Simulation summary

- ScNbBi in Fmmm: DFT-r2SCAN average DOS within approximately ±0.4 eV of the Fermi level 0.702 states/eV per atom
- Mo3N2 in C2/c, neutral molybdenum vacancy, 30-atom cell, Mo-rich: r2SCAN+SOC (remark: doubtful: it includes the strain energy of another functional's geometry) formation enthalpy 0.29 eV
- RhSbSe in P213, Sn substituting for Sb, 1 in 16: PET-OMAD-S (machine-learned potential) energy of substitution 0.19 eV
- TiNb2Ru6Al3 in I4/mmm, neutral ruthenium vacancy (next to 4 Al and 4 Nb), 24-atom cell: revTPSS average DOS within approximately ±0.4 eV of the Fermi level 0.409 states/eV per atom
- Sc2Ir3Ga(10-10) in P-3m1, 7.6 Å film: DFT-r2SCAN average DOS within approximately ±0.2 eV of the Fermi level 0.553 states/eV per atom
- PtNi5(101) in P4/mmm, 12.5 Å film: DFT-PBEsol net spin moment 0.60 Bohr magnetons per atom
- Ni2In3 in P-3m1, lutetium-on-indium substitution (11-fold site), 1 in 18: DFT-r2SCAN (remark: doubtful: it includes the strain energy of another functional's geometry) energy of substitution -0.43 eV
- Zr2InSn in P4/mmm: r2SCAN+rVV10 average DOS within approximately ±0.4 eV of the Fermi level 0.496 states/eV per atom
- PbCdSn2TeSe3 in Pmmm: MS-PBEl average DOS within approximately ±0.4 eV of the Fermi level 0.099 states/eV per atom, mixing energy relative to PbCdSn2Se4 and PbCdSn2Te4 in the Pmmm structure 10.74 meV/atom
- Mg4RhCu in I422: DFT-PBEsol average DOS within approximately ±0.2 eV of the Fermi level 0.241 states/eV per atom, modulus of rigidity (Hill average) 35.47 GPa, Young's modulus (Voigt–Reuss–Hill average) 90.47 GPa, elastic stiffness c11 98.69 GPa, elastic stiffness c12 62.09 GPa, elastic stiffness c13 39.72 GPa
- Ti4O5 in I4/m, silver-on-titanium substitution, 1 in 16: r2SCAN+SOC (remark: doubtful: it includes the strain energy of another functional's geometry) energy of substitution 4.56 eV
- Mg2RuGa3 in R-3m, Zn substituting for Ga, 1 in 12: DFT-HSE06 energy of substitution 0.01 eV